Relaxed structures from a DFT study of Ru(dmpd)2 adsorbed on Ru(0001) precovered with 1.3 dmpd per nm²

They can include metastable forms and reference structures, such as a clean host or a free molecule. Learned potentials proposed many of the starting structures, and made any amorphous part.

A slab (C28H44Ru101), relaxed in rev-vdW-DF2 with the first 50 atoms held:
173
Lattice="13.5531 0 0 -6.7765 11.7373 0 0 0 30" pbc="T T F"
Ru 0 1.565 6
Ru 2.711 1.565 6
Ru 5.421 1.565 6
Ru 8.132 1.565 6
Ru 10.842 1.565 6
Ru -1.355 3.912 6
Ru 1.355 3.912 6
Ru 4.066 3.912 6
Ru 6.777 3.912 6
Ru 9.487 3.912 6
Ru -2.711 6.26 6
Ru 0 6.26 6
Ru 2.711 6.26 6
Ru 5.421 6.26 6
Ru 8.132 6.26 6
Ru -4.066 8.607 6
Ru -1.355 8.607 6
Ru 1.355 8.607 6
Ru 4.066 8.607 6
Ru 6.776 8.607 6
Ru -5.421 10.955 6
Ru -2.711 10.955 6
Ru 0 10.955 6
Ru 2.711 10.955 6
Ru 5.421 10.955 6
Ru 1.355 0.782 8.138
Ru 4.066 0.782 8.138
Ru 6.777 0.782 8.138
Ru 9.487 0.782 8.138
Ru 12.198 0.782 8.138
Ru 0 3.13 8.138
Ru 2.711 3.13 8.138
Ru 5.421 3.13 8.138
Ru 8.132 3.13 8.138
Ru 10.843 3.13 8.138
Ru -1.355 5.477 8.138
Ru 1.355 5.477 8.138
Ru 4.066 5.477 8.138
Ru 6.777 5.477 8.138
Ru 9.487 5.477 8.138
Ru -2.711 7.825 8.138
Ru 0 7.825 8.138
Ru 2.711 7.825 8.138
Ru 5.421 7.825 8.138
Ru 8.132 7.825 8.138
Ru -4.066 10.172 8.138
Ru -1.355 10.172 8.138
Ru 1.355 10.172 8.138
Ru 4.066 10.172 8.138
Ru 6.777 10.172 8.138
Ru 2.7 1.565 10.23
Ru 6.775 3.916 10.25
Ru -2.714 6.278 10.248
Ru -1.351 8.61 10.238
Ru 0.001 1.554 10.28
Ru 5.417 1.565 10.264
Ru 8.128 1.566 10.29
Ru 10.845 1.56 10.255
Ru -1.359 3.914 10.266
Ru 1.352 3.921 10.273
Ru 4.077 3.903 10.282
Ru 9.493 3.916 10.276
Ru 0.002 6.258 10.28
Ru 2.709 6.26 10.283
Ru 5.428 6.26 10.288
Ru 8.124 6.267 10.279
Ru -4.064 8.604 10.265
Ru 1.371 8.614 10.274
Ru 4.064 8.615 10.27
Ru 6.771 8.615 10.28
Ru 2.72 10.945 10.279
Ru 5.424 10.942 10.268
Ru -5.414 10.96 10.281
Ru -2.708 10.955 10.269
Ru -0.002 10.957 10.282
Ru 6.782 0.749 12.341
Ru 1.361 0.779 12.345
Ru 9.484 0.796 12.334
Ru 12.228 0.775 12.315
Ru 0.011 3.117 12.31
Ru 2.691 3.145 12.349
Ru 1.389 5.47 12.328
Ru 4.035 5.51 12.332
Ru 9.504 5.491 12.34
Ru 0.024 7.817 12.35
Ru 2.715 7.793 12.328
Ru 5.418 7.804 12.33
Ru 8.116 7.826 12.32
Ru -4.064 10.155 12.313
Ru -1.352 10.171 12.322
Ru 1.328 10.185 12.334
Ru 4.064 0.754 12.432
Ru 8.165 3.127 12.35
Ru 10.876 3.113 12.361
Ru -1.329 5.411 12.408
Ru 6.789 5.525 12.364
Ru 6.815 10.148 12.376
Ru 5.449 3.167 12.479
Ru -2.716 7.876 12.455
Ru 4.017 10.172 12.471
C 2.94 1.65 14.134
C 6.826 3.921 14.097
C 4.004 11.571 14.147
C -2.549 5.861 14.195
C -1.366 8.125 14.208
H 9.944 0.577 14.341
H 2.803 2.779 14.275
H 7.771 3.316 14.331
H 9.912 5.477 14.254
H -0.341 7.613 14.264
H 6.566 10.939 14.307
C 5.449 1.901 14.381
C 11.352 3.42 14.441
H 11.734 0.316 14.474
C 4.232 1.099 14.546
H 6.389 1.307 14.521
C -1.63 4.798 14.532
H 6.989 4.972 14.457
C -2.519 7.3 14.518
H 1.496 10.656 14.461
H 2.056 1.145 14.576
C 5.576 3.328 14.591
H -1.322 9.087 14.736
C 3.653 10.233 14.666
H -1.49 2.668 14.815
H 10.387 3.306 14.973
H 6.764 7.176 15.113
C 2.207 10.093 15.118
C 6.828 10.144 15.053
H 4.573 5.159 15.161
H 1.893 9.04 15.155
H -5.653 9.997 15.195
H 0.303 4.265 15.336
H -3.34 10.997 15.349
H 9.056 7.325 15.361
C 5.931 9.107 15.448
C 4.523 9.339 15.445
C 4.73 4.134 15.542
C -0.494 5.005 15.51
H -0.039 6.002 15.451
H -3.62 8.863 15.54
H -1.563 11.142 15.454
C -2.512 11.698 15.53
C -3.51 7.77 15.551
H 3.746 3.686 15.728
H 3.953 8.517 15.896
C 6.456 7.801 15.974
H 2.073 10.538 16.122
H -0.84 1.639 16.433
H 5.252 4.207 16.515
H -0.87 4.856 16.542
H 5.686 7.246 16.529
H 4.18 0.341 16.568
H -3.184 7.462 16.564
H 7.328 7.951 16.626
H 0.918 1.102 16.664
Ru 5.601 10.799 16.733
C -0.131 0.977 16.948
C 13.102 0.45 18.217
H 10.929 1.019 18.236
H 5.078 8.591 18.34
H 2.735 9.354 18.308
C 11.664 0.224 18.41
H 2.344 11.097 18.408
C 5.467 9.607 18.474
C 4.448 10.631 18.616
C 2.995 10.302 18.8
H -5.249 11.534 18.797
H 6.395 9.624 19.049
C 0.601 0.176 19.256
H 0.845 1.12 19.772
H 2.771 10.185 19.874
H 7.043 11.209 20.027

A slab (C28H44Ru101), relaxed in rev-vdW-DF2 with the first 50 atoms held:
173
Lattice="13.5531 0 0 -6.7765 11.7373 0 0 0 30" pbc="T T F"
Ru 0 1.565 6
Ru 2.711 1.565 6
Ru 5.421 1.565 6
Ru 8.132 1.565 6
Ru 10.842 1.565 6
Ru -1.355 3.912 6
Ru 1.355 3.912 6
Ru 4.066 3.912 6
Ru 6.777 3.912 6
Ru 9.487 3.912 6
Ru -2.711 6.26 6
Ru 0 6.26 6
Ru 2.711 6.26 6
Ru 5.421 6.26 6
Ru 8.132 6.26 6
Ru -4.066 8.607 6
Ru -1.355 8.607 6
Ru 1.355 8.607 6
Ru 4.066 8.607 6
Ru 6.776 8.607 6
Ru -5.421 10.955 6
Ru -2.711 10.955 6
Ru 0 10.955 6
Ru 2.711 10.955 6
Ru 5.421 10.955 6
Ru 1.355 0.782 8.138
Ru 4.066 0.782 8.138
Ru 6.777 0.782 8.138
Ru 9.487 0.782 8.138
Ru 12.198 0.782 8.138
Ru 0 3.13 8.138
Ru 2.711 3.13 8.138
Ru 5.421 3.13 8.138
Ru 8.132 3.13 8.138
Ru 10.843 3.13 8.138
Ru -1.355 5.477 8.138
Ru 1.355 5.477 8.138
Ru 4.066 5.477 8.138
Ru 6.777 5.477 8.138
Ru 9.487 5.477 8.138
Ru -2.711 7.825 8.138
Ru 0 7.825 8.138
Ru 2.711 7.825 8.138
Ru 5.421 7.825 8.138
Ru 8.132 7.825 8.138
Ru -4.066 10.172 8.138
Ru -1.355 10.172 8.138
Ru 1.355 10.172 8.138
Ru 4.066 10.172 8.138
Ru 6.777 10.172 8.138
Ru 2.702 6.262 10.239
Ru 6.777 8.61 10.247
Ru -0.003 1.569 10.272
Ru 2.705 1.571 10.27
Ru 5.434 1.56 10.26
Ru 8.14 1.571 10.256
Ru 10.841 1.566 10.267
Ru -1.356 3.91 10.258
Ru 1.347 3.917 10.266
Ru 4.068 3.915 10.274
Ru 6.779 3.901 10.279
Ru 9.479 3.919 10.27
Ru -2.704 6.258 10.28
Ru -0.002 6.251 10.284
Ru 5.415 6.258 10.262
Ru 8.133 6.261 10.29
Ru -4.059 8.6 10.275
Ru -1.352 8.621 10.293
Ru 1.346 8.598 10.271
Ru 4.074 8.601 10.279
Ru 5.428 10.947 10.278
Ru -5.421 10.954 10.274
Ru -2.695 10.957 10.269
Ru -0.006 10.95 10.273
Ru 2.723 10.953 10.272
Ru 1.358 0.77 12.316
Ru 9.483 0.764 12.345
Ru 2.712 3.122 12.312
Ru 5.427 3.113 12.324
Ru 10.809 3.129 12.347
Ru 8.128 3.163 12.333
Ru 6.802 5.424 12.35
Ru -1.346 5.513 12.34
Ru 1.354 5.481 12.339
Ru 9.483 5.479 12.334
Ru -2.708 7.785 12.332
Ru -0.014 7.814 12.331
Ru 2.694 7.821 12.345
Ru 1.424 10.143 12.341
Ru -4.05 10.163 12.303
Ru 4.083 10.182 12.319
Ru 4.02 0.797 12.36
Ru 6.786 0.772 12.421
Ru 12.18 0.753 12.353
Ru 0.004 3.124 12.437
Ru 4.067 5.44 12.425
Ru 8.18 7.817 12.366
Ru 6.793 10.201 12.361
Ru 5.443 7.854 12.47
Ru -1.398 10.176 12.486
C -1.379 2.42 14.005
C 1.334 11.614 14.045
C 6.843 8.572 14.095
H 11.147 2.896 14.249
C 2.98 6.266 14.175
H 1.567 10.491 14.236
H 12.115 1.34 14.35
H 2.847 7.386 14.31
H 7.793 7.968 14.33
C 5.488 6.534 14.356
C 6.768 0.235 14.514
C 3.717 0.35 14.452
H 8.957 0.453 14.499
C 4.284 5.718 14.537
H 6.44 5.95 14.486
H 6.992 9.62 14.468
H -1.453 4.974 14.565
H 2.112 5.748 14.623
C 5.602 7.96 14.586
C -2.313 10.835 14.647
C -0.899 10.779 14.593
C -0.28 3.153 14.656
H 2.669 0.258 14.77
H 4.159 1.251 14.894
H -4.08 9.599 14.958
H -0.443 9.88 15.036
H 0.672 1.27 15.07
C -0.603 4.511 15.115
H 3.573 3.803 15.244
H -2.541 8.747 15.239
H 4.619 9.778 15.213
H 5.344 4 15.284
H 0.283 7.388 15.329
C -3.052 9.713 15.343
H 7.43 2.101 15.38
H 1.709 2.675 15.44
C 4.385 4.519 15.444
C 0.678 2.299 15.467
H 9.362 4.277 15.521
C 6.708 1.296 15.595
C 4.766 8.742 15.567
H 5.72 1.758 15.703
H -1.397 6.967 15.675
H 3.781 8.295 15.75
H 10.031 5.871 15.939
C 0.043 5.381 16.041
C -0.366 6.83 16.033
C 9.593 4.953 16.359
H -3.134 9.962 16.42
H 4.331 4.825 16.507
H 5.294 8.786 16.538
H 6.968 0.846 16.574
H 0.392 2.208 16.55
H 9.975 2.344 16.748
H 11.389 0.521 16.75
H 8.639 5.241 16.838
H 1.686 4.153 16.877
H -0.26 7.287 17.028
C 0.906 4.889 17.083
Ru -0.963 3.813 17.18
C 10.508 4.327 17.38
C 10.571 2.905 17.476
C 11.719 0.707 17.785
H 1.196 5.615 17.848
H 12.764 0.378 17.884
H -2.128 6.192 17.951
C 11.565 2.158 18.191
C -2.192 5.134 18.229
H 11.114 0.072 18.453
C -1.038 2.724 19.097
H -2.193 4.987 19.312
H -0.229 2.054 19.403
H -1.319 3.437 19.869

A slab (C28H44Ru101), relaxed in rev-vdW-DF2 with the first 50 atoms held:
173
Lattice="13.5531 0 0 -6.7765 11.7373 0 0 0 30" pbc="T T F"
Ru 0 1.565 6
Ru 2.711 1.565 6
Ru 5.421 1.565 6
Ru 8.132 1.565 6
Ru 10.842 1.565 6
Ru -1.355 3.912 6
Ru 1.355 3.912 6
Ru 4.066 3.912 6
Ru 6.777 3.912 6
Ru 9.487 3.912 6
Ru -2.711 6.26 6
Ru 0 6.26 6
Ru 2.711 6.26 6
Ru 5.421 6.26 6
Ru 8.132 6.26 6
Ru -4.066 8.607 6
Ru -1.355 8.607 6
Ru 1.355 8.607 6
Ru 4.066 8.607 6
Ru 6.776 8.607 6
Ru -5.421 10.955 6
Ru -2.711 10.955 6
Ru 0 10.955 6
Ru 2.711 10.955 6
Ru 5.421 10.955 6
Ru 1.355 0.782 8.138
Ru 4.066 0.782 8.138
Ru 6.777 0.782 8.138
Ru 9.487 0.782 8.138
Ru 12.198 0.782 8.138
Ru 0 3.13 8.138
Ru 2.711 3.13 8.138
Ru 5.421 3.13 8.138
Ru 8.132 3.13 8.138
Ru 10.843 3.13 8.138
Ru -1.355 5.477 8.138
Ru 1.355 5.477 8.138
Ru 4.066 5.477 8.138
Ru 6.777 5.477 8.138
Ru 9.487 5.477 8.138
Ru -2.711 7.825 8.138
Ru 0 7.825 8.138
Ru 2.711 7.825 8.138
Ru 5.421 7.825 8.138
Ru 8.132 7.825 8.138
Ru -4.066 10.172 8.138
Ru -1.355 10.172 8.138
Ru 1.355 10.172 8.138
Ru 4.066 10.172 8.138
Ru 6.777 10.172 8.138
Ru 8.144 6.247 10.248
Ru -2.703 6.263 10.236
Ru 2.701 10.956 10.246
Ru 0.006 1.572 10.27
Ru 2.712 1.573 10.264
Ru 5.407 1.574 10.288
Ru 8.14 1.559 10.286
Ru 10.843 1.567 10.282
Ru -1.36 3.917 10.284
Ru 1.35 3.907 10.251
Ru 4.062 3.912 10.275
Ru 6.769 3.896 10.269
Ru 9.485 3.914 10.26
Ru -0.005 6.266 10.283
Ru 2.706 6.265 10.274
Ru 5.422 6.261 10.284
Ru -4.072 8.598 10.299
Ru -1.346 8.611 10.277
Ru 1.347 8.618 10.281
Ru 4.056 8.606 10.269
Ru 6.777 8.593 10.281
Ru -2.709 10.949 10.282
Ru 0 10.941 10.272
Ru -5.427 10.955 10.267
Ru 5.417 10.954 10.266
Ru 4.08 0.751 12.348
Ru 6.741 0.806 12.328
Ru 12.201 0.786 12.323
Ru -0.049 3.139 12.346
Ru 5.468 3.136 12.331
Ru 8.129 3.11 12.321
Ru 10.851 3.106 12.325
Ru 6.758 5.44 12.349
Ru -1.347 5.468 12.339
Ru 1.341 5.504 12.343
Ru 4.057 5.5 12.345
Ru 0.005 7.817 12.331
Ru 2.705 7.83 12.347
Ru -1.369 10.142 12.325
Ru -4.054 10.166 12.335
Ru 4.073 10.193 12.322
Ru 6.733 10.19 12.314
Ru 1.348 0.753 12.418
Ru 9.514 0.801 12.359
Ru 2.755 3.16 12.448
Ru 9.512 5.437 12.414
Ru -2.695 7.839 12.365
Ru 5.427 7.847 12.381
Ru 8.085 7.847 12.423
Ru 1.316 10.198 12.467
C 2.674 4.678 14.108
C 2.593 0.2 14.189
C -3.1 6.355 14.204
C 7.905 6.433 14.189
C 2.462 10.94 14.169
H 3.619 0.661 14.32
H 1.691 5.198 14.339
H 7.018 5.693 14.271
H -3.024 7.484 14.318
H 9.472 0.297 14.364
H 7.189 0.954 14.369
C 1.558 2.492 14.362
C 1.452 1.045 14.537
H 0.587 3.035 14.5
H 3.508 5.312 14.495
C 9.17 5.733 14.496
C 6.009 7.997 14.463
H 3.211 8.452 14.495
H 3.344 10.347 14.495
C 2.752 3.285 14.567
C 7.483 7.77 14.553
H -4.175 10.927 14.638
H -2.23 5.876 14.683
C 1.106 10.603 14.663
H 5.716 8.972 14.881
H 5.421 7.203 14.962
C 7.043 0.074 15.053
H -0.804 11.568 15.102
H 4.831 3.277 15.169
H 8.247 3.914 15.22
H 6.852 11.227 15.162
H -0.571 1.138 15.271
H 0.116 6.378 15.256
C 0.338 0.529 15.411
H 10.021 3.946 15.373
C 9.112 4.561 15.447
C 2.702 8.002 15.376
C 0.664 9.393 15.362
C 3.849 2.944 15.547
H -4.229 8.473 15.531
C 1.294 8.13 15.574
C 8.232 8.524 15.63
H -0.395 9.435 15.647
H 7.939 9.581 15.643
H 3.175 7.075 15.71
H 3.913 1.874 15.777
H 7.364 0.464 16.036
C 0.468 6.99 16.108
H 0.621 0.574 16.481
H 3.654 3.474 16.498
H 9.009 4.917 16.49
H 4.37 11.165 16.477
H -0.424 7.338 16.65
H 7.963 8.101 16.619
H 1.061 6.346 16.774
Ru 2.292 9.595 16.804
H 5.232 9.609 16.998
C 4.374 10.275 17.121
H -0.869 10.634 18.039
H 9.249 0.431 18.092
H 6.772 0.453 18.188
C 3.668 10.27 18.339
H 0.323 8.483 18.419
C 2.455 11.103 18.352
C 1.288 8.982 18.563
C 1.222 10.436 18.551
C -0.087 11.173 18.594
H 4.594 8.524 19.222
H 1.935 8.437 19.252
C 4.155 9.486 19.528
H -0.43 11.258 19.639
H 4.942 10.068 20.036
H 3.369 9.304 20.271

A slab (C28H44Ru101), relaxed in rev-vdW-DF2 with the first 50 atoms held:
173
Lattice="13.5531 0 0 -6.7765 11.7373 0 0 0 30" pbc="T T F"
Ru 0 1.565 6
Ru 2.711 1.565 6
Ru 5.421 1.565 6
Ru 8.132 1.565 6
Ru 10.842 1.565 6
Ru -1.355 3.912 6
Ru 1.355 3.912 6
Ru 4.066 3.912 6
Ru 6.777 3.912 6
Ru 9.487 3.912 6
Ru -2.711 6.26 6
Ru 0 6.26 6
Ru 2.711 6.26 6
Ru 5.421 6.26 6
Ru 8.132 6.26 6
Ru -4.066 8.607 6
Ru -1.355 8.607 6
Ru 1.355 8.607 6
Ru 4.066 8.607 6
Ru 6.776 8.607 6
Ru -5.421 10.955 6
Ru -2.711 10.955 6
Ru 0 10.955 6
Ru 2.711 10.955 6
Ru 5.421 10.955 6
Ru 1.355 0.782 8.138
Ru 4.066 0.782 8.138
Ru 6.777 0.782 8.138
Ru 9.487 0.782 8.138
Ru 12.198 0.782 8.138
Ru 0 3.13 8.138
Ru 2.711 3.13 8.138
Ru 5.421 3.13 8.138
Ru 8.132 3.13 8.138
Ru 10.843 3.13 8.138
Ru -1.355 5.477 8.138
Ru 1.355 5.477 8.138
Ru 4.066 5.477 8.138
Ru 6.777 5.477 8.138
Ru 9.487 5.477 8.138
Ru -2.711 7.825 8.138
Ru 0 7.825 8.138
Ru 2.711 7.825 8.138
Ru 5.421 7.825 8.138
Ru 8.132 7.825 8.138
Ru -4.066 10.172 8.138
Ru -1.355 10.172 8.138
Ru 1.355 10.172 8.138
Ru 4.066 10.172 8.138
Ru 6.777 10.172 8.138
Ru 0.004 1.563 10.261
Ru 2.704 1.559 10.28
Ru 5.433 1.562 10.282
Ru 8.138 1.565 10.282
Ru 10.84 1.563 10.266
Ru -1.353 3.91 10.26
Ru 1.354 3.914 10.27
Ru 4.063 3.905 10.269
Ru 6.78 3.91 10.279
Ru 9.491 3.906 10.277
Ru -2.704 6.249 10.263
Ru 2.708 6.247 10.279
Ru 5.421 6.245 10.271
Ru 8.122 6.244 10.285
Ru 0.006 6.251 10.278
Ru -4.063 8.608 10.27
Ru -1.353 8.609 10.272
Ru 1.353 8.608 10.276
Ru 4.065 8.611 10.285
Ru 6.78 8.61 10.277
Ru 5.427 10.948 10.267
Ru -5.425 10.962 10.259
Ru -2.704 10.954 10.25
Ru 0 10.956 10.279
Ru 2.707 10.96 10.281
Ru 4.046 0.824 12.35
Ru 6.787 0.774 12.332
Ru 12.244 0.758 12.344
Ru 0 3.131 12.336
Ru 2.673 3.127 12.313
Ru 5.444 3.091 12.336
Ru 8.134 3.139 12.331
Ru 9.507 5.446 12.326
Ru -1.343 5.476 12.324
Ru -0.005 7.828 12.318
Ru 8.138 7.818 12.329
Ru 2.707 7.883 12.316
Ru 5.429 7.877 12.315
Ru -1.327 10.178 12.346
Ru 1.356 10.159 12.338
Ru 4.068 10.153 12.339
Ru 6.735 10.175 12.326
Ru 1.427 0.77 12.385
Ru 9.45 0.771 12.358
Ru 4.068 5.504 12.369
Ru 6.767 5.509 12.416
Ru -2.71 7.79 12.43
Ru -4.081 10.167 12.375
Ru 10.838 3.116 12.455
Ru 1.366 5.521 12.465
C 12.063 2.21 14.057
C 2.72 0.246 14.205
C -3.972 7.398 14.207
H 12.215 1.078 14.257
H 8.543 7.853 14.28
C -2.97 9.725 14.324
H 3.778 0.65 14.359
H 9.947 0.689 14.419
H 5.03 2.848 14.358
H -1.988 10.264 14.44
H -0.59 2.73 14.468
C 3.99 5.716 14.527
C -2.859 8.275 14.535
C -4.146 10.54 14.522
C 10.79 2.701 14.619
H 2.936 2.95 14.617
C 2.65 5.144 14.613
C 5.281 5.069 14.589
C 6.467 5.893 14.559
C 1.527 6.034 14.608
H 9.578 6.414 14.698
H 4.023 6.799 14.716
H 2.065 0.883 14.826
H 6.305 6.964 14.756
H 1.726 7.104 14.763
H 6.856 0.878 14.86
C 9.784 1.669 14.944
C 5.492 3.641 15.018
H 6.56 3.419 15.113
H 7.343 5.492 15.082
H 0.618 5.688 15.11
H 7.311 10.476 15.073
H 1.345 3.526 15.178
C 2.417 3.759 15.17
H -1.754 4.498 15.23
H -1.583 6.722 15.338
H -0.835 8.337 15.293
H 1.272 11.388 15.295
C 10.925 3.902 15.539
H 10.04 4.549 15.519
C -1.778 7.795 15.473
C -5.26 10.163 15.472
H 4.907 10.426 15.509
C 7.607 0.599 15.635
H 8.243 9.092 15.699
C 8.613 1.71 15.765
H 3.186 10.106 15.822
H 5.008 3.455 15.995
H 2.795 3.714 16.209
C 4.168 10.233 16.303
H -5.1 10.694 16.43
H -2.077 7.967 16.525
H 7.061 0.438 16.577
H 11.105 3.626 16.614
H 8.682 3.727 16.688
C 8.46 2.668 16.831
H 4.423 9.266 16.775
H 12.951 0.133 16.948
Ru 10.328 1.635 17.106
H 0.274 2.243 17.11
C 4.134 11.318 17.346
H 7.613 2.501 17.504
C 12.088 0.352 17.586
H 2.014 11.155 17.692
C -0.199 2.45 18.082
H -0.466 3.516 18.123
C 2.923 11.631 18.075
C 12.145 1.575 18.331
H 0.553 2.277 18.871
C 11.07 2.097 19.12
H 2.933 11.693 19.166
H 11.198 3.133 19.45
H 10.522 1.487 19.837

A slab (C28H44Ru101), relaxed in rev-vdW-DF2 with the first 50 atoms held:
173
Lattice="13.5531 0 0 -6.7765 11.7373 0 0 0 30" pbc="T T F"
Ru 0 1.565 6
Ru 2.711 1.565 6
Ru 5.421 1.565 6
Ru 8.132 1.565 6
Ru 10.842 1.565 6
Ru -1.355 3.912 6
Ru 1.355 3.912 6
Ru 4.066 3.912 6
Ru 6.777 3.912 6
Ru 9.487 3.912 6
Ru -2.711 6.26 6
Ru 0 6.26 6
Ru 2.711 6.26 6
Ru 5.421 6.26 6
Ru 8.132 6.26 6
Ru -4.066 8.607 6
Ru -1.355 8.607 6
Ru 1.355 8.607 6
Ru 4.066 8.607 6
Ru 6.776 8.607 6
Ru -5.421 10.955 6
Ru -2.711 10.955 6
Ru 0 10.955 6
Ru 2.711 10.955 6
Ru 5.421 10.955 6
Ru 1.355 0.782 8.138
Ru 4.066 0.782 8.138
Ru 6.777 0.782 8.138
Ru 9.487 0.782 8.138
Ru 12.198 0.782 8.138
Ru 0 3.13 8.138
Ru 2.711 3.13 8.138
Ru 5.421 3.13 8.138
Ru 8.132 3.13 8.138
Ru 10.843 3.13 8.138
Ru -1.355 5.477 8.138
Ru 1.355 5.477 8.138
Ru 4.066 5.477 8.138
Ru 6.777 5.477 8.138
Ru 9.487 5.477 8.138
Ru -2.711 7.825 8.138
Ru 0 7.825 8.138
Ru 2.711 7.825 8.138
Ru 5.421 7.825 8.138
Ru 8.132 7.825 8.138
Ru -4.066 10.172 8.138
Ru -1.355 10.172 8.138
Ru 1.355 10.172 8.138
Ru 4.066 10.172 8.138
Ru 6.777 10.172 8.138
Ru 4.072 3.917 10.231
Ru -2.708 10.953 10.246
Ru -0.009 1.562 10.267
Ru 2.715 1.575 10.265
Ru 5.408 1.556 10.275
Ru 8.126 1.558 10.275
Ru 10.845 1.561 10.267
Ru -1.363 3.913 10.276
Ru 1.361 3.904 10.279
Ru 6.787 3.914 10.275
Ru 9.481 3.915 10.264
Ru -2.708 6.252 10.252
Ru -0.002 6.259 10.282
Ru 2.711 6.255 10.278
Ru 5.415 6.264 10.275
Ru 8.133 6.261 10.277
Ru -4.067 8.606 10.272
Ru -1.349 8.605 10.281
Ru 1.357 8.605 10.279
Ru 4.067 8.608 10.28
Ru 6.77 8.604 10.274
Ru -0.002 10.945 10.281
Ru 2.712 10.947 10.279
Ru -5.421 10.953 10.283
Ru 5.42 10.95 10.284
Ru 9.476 0.749 12.348
Ru 1.305 0.786 12.344
Ru 6.796 0.765 12.323
Ru 12.239 0.76 12.333
Ru 0.001 3.12 12.325
Ru 5.447 3.133 12.341
Ru 8.099 3.092 12.345
Ru -1.3 5.471 12.348
Ru 1.317 5.461 12.32
Ru 4.081 5.479 12.339
Ru 6.745 5.492 12.323
Ru -2.704 7.807 12.344
Ru -0.01 7.825 12.328
Ru 5.442 7.804 12.327
Ru 1.335 10.189 12.332
Ru 4.084 10.185 12.348
Ru 6.78 10.167 12.335
Ru 2.696 3.148 12.446
Ru 10.848 3.093 12.413
Ru 2.696 7.819 12.383
Ru 8.112 7.852 12.357
Ru -1.32 10.135 12.363
Ru -4.089 10.165 12.356
Ru 4.096 0.744 12.479
Ru 9.437 5.501 12.451
C 9.528 2.498 14.13
C 4.042 3.687 14.136
C -4.004 6.999 14.135
C -2.729 10.914 14.098
H 8.492 2.944 14.292
H 5.089 3.243 14.268
H 3.415 8.021 14.34
H -3.725 10.405 14.344
C 3.007 1.389 14.392
C 10.612 4.77 14.37
H -2.998 7.491 14.354
H -1.895 10.245 14.446
H 2.024 0.877 14.543
H 9.527 1.468 14.547
C 10.669 3.317 14.535
H -1.956 5.277 14.527
H 8.737 7.65 14.533
H 3.94 9.729 14.538
C 4.177 0.557 14.586
C 2.926 2.844 14.562
H 4.056 4.705 14.58
C 9.441 5.6 14.572
H 2.485 6.501 14.894
H -0.376 7.571 14.988
C 2.598 7.584 14.957
H 7.349 5.593 15.132
H 6.258 0.44 15.158
H 11.913 1.689 15.238
H 1.653 4.418 15.339
H -0.912 3.312 15.378
C 5.312 0.874 15.528
C 11.702 2.747 15.466
C 8.325 5.262 15.531
H 1.021 2.766 15.554
C 1.934 3.378 15.562
H 5.665 7.238 15.641
C 1.537 8.281 15.607
C 3.946 10.128 15.571
H 5.462 1.95 15.677
H 8.258 4.191 15.757
H 4.84 10.722 15.786
C 0.272 7.511 15.888
H 0.48 6.445 16.06
C 1.607 9.608 16.143
C 2.749 10.463 16.243
H 5.096 0.429 16.518
H 9.059 0.804 16.547
H 11.358 2.82 16.517
H 8.495 5.794 16.486
C 5.456 7.895 16.494
H 6.013 8.834 16.488
H 2.358 3.34 16.584
H -0.288 7.913 16.744
H 0.729 9.915 16.722
Ru 3.352 8.415 16.884
H 4.838 5.263 17.08
C 2.65 11.679 17.129
H 10.415 0.213 17.528
C 4.99 7.328 17.707
C 5.092 5.85 17.977
H 1.957 11.523 17.968
H 6.136 5.609 18.244
H 2.707 6.177 18.425
C 2.379 7.213 18.469
H 1.295 7.319 18.578
C 4.53 8.351 18.671
H 4.468 5.515 18.814
H 5.158 9.187 19
C 3.166 8.254 19.074
H 1.504 9.48 19.7
H 3.104 10.243 19.938
C 2.553 9.293 19.973
H 2.558 8.936 21.016
